When Na(B) in c-BN (charge state -2) is calculated with PBEsol (partly with r2SCAN force constants) + T-matrix (remark: not checked against measurements; the defect's scattering is probably a little low; a charged defect's resonance can depend on the cell's size), the f_res,min from the phonon scattering phase shifts, sharp or broad resonance is 7.6 THz.
When Naᵢ in MgO (charge state +1) is calculated with r2SCAN + T-matrix (remark: not checked against measurements; the defect's scattering is probably a little low; a charged defect's resonance can depend on the cell's size), the f_res,min from the phonon scattering phase shifts, sharp or broad resonance is 2.1 THz.